{"compound": "Mg3SiGe2N6", "space_group": "C2/m", "method": "LDA", "remark": "doubtful", "CBM effective mass [m₀]": 0.43}
{"compound": "germanium selenide", "system": "two-dimensional (2D) nanosheet", "method": "PBEsol", "CBM effective mass [m₀]": 0.32}
{"compound": "Sn2OF5", "space_group": "C2/m", "method": "PBEsol", "CBM effective mass [m₀]": 0.47}
{"compound": "Cd6Se5Te", "space_group": "R3", "system": "+2% uniaxial strain along [0001]", "method": "r²SCAN+D3(BJ)", "CBM effective mass [m₀]": 0.10}
{"compound": "Sr2CaTi3O9 (strontium calcium titanium oxide)", "space_group": "P4/mmm", "system": "at 3 GPa", "method": "PBEsol", "CBM effective mass [m₀]": 0.53}
{"compound": "HfGeSi2O8", "space_group": "I-4m2", "system": "-2% biaxial strain in the (001) plane", "method": "PBEsol", "CBM effective mass [m₀]": 0.37}
{"compound": "Cd2PbSSe2", "space_group": "I-4m2", "method": "PBE", "CBM effective mass [m₀]": 0.27}
{"compound": "tantalum pentoxide", "space_group": "Cmmm", "system": "+1.5% uniaxial strain along [100]", "method": "r2SCAN", "remark": "doubtful", "CBM effective mass [m₀]": 0.44}
{"compound": "Si2GeO6", "space_group": "C222", "system": "-2% biaxial strain in the (001) plane", "method": "PBE", "CBM effective mass [m₀]": 0.54}
{"compound": "cubic perovskite calcium hafnate", "method": "PBE", "CBM effective mass [m₀]": 0.52}
{"compound": "ferroelectric lithium tantalate", "space_group": "R3c", "system": "-1% biaxial strain in the (0001) plane", "method": "PBE", "CBM effective mass [m₀]": 1.02}
{"compound": "ordered Ga0.625Al0.375N", "space_group": "Cm", "system": "+1.2% biaxial strain in the (001) plane", "method": "PBE", "CBM effective mass [m₀]": 0.21}
{"compound": "PbBi2SnO6", "space_group": "R3", "system": "+2% biaxial strain in the (10-10) plane", "method": "LDA", "remark": "doubtful: the k-points may have missed a band edge, or a crossing of bands", "CBM effective mass [m₀]": 0.79}
{"compound": "Li2TaNbO6 (lithium tantalum niobium oxide)", "space_group": "C2", "system": "-1.5% biaxial strain in the (001) plane", "method": "PBE", "CBM effective mass [m₀]": 1.68}
{"compound": "ordered Sn0.5Ge0.5N", "space_group": "Ima2", "system": "+3% biaxial strain in the (010) plane, other dimensions held", "method": "PBE", "CBM effective mass [m₀]": 0.30}
{"compound": "ordered Zr0.5Hf0.5O2", "space_group": "P-4m2", "method": "PW91", "CBM effective mass [m₀]": 0.87}
{"compound": "Mg2ZnPAs", "space_group": "P3m1", "method": "PBE", "CBM effective mass [m₀]": 0.21}
{"compound": "ScZnInO4 (scandium zinc indium oxide)", "space_group": "R3m", "method": "PBE+U", "CBM effective mass [m₀]": 0.28}
{"compound": "BaCaHf2O6", "space_group": "Fm-3m", "method": "PBEsol", "CBM effective mass [m₀]": 0.47}
{"compound": "Li2HfWSe6", "space_group": "R3", "method": "PBE", "CBM effective mass [m₀]": 0.83}
{"compound": "Pb2Cd2SnSe5 (lead cadmium tin selenide)", "space_group": "R3m", "method": "r2SCAN", "CBM effective mass [m₀]": 0.17}
{"compound": "MgCdW2O8", "space_group": "P2", "method": "MS2", "CBM effective mass [m₀]": 2.42}
{"compound": "alpha-B", "space_group": "R-3m", "measured": "B (β-rhombohedral, R-3m): electron mass 4.5 m_e", "method": "LDA", "CBM effective mass [m₀]": 1.82}
{"compound": "MgZnAsF", "space_group": "P3m1", "method": "PBE+D3(BJ)-ATM", "CBM effective mass [m₀]": 0.22}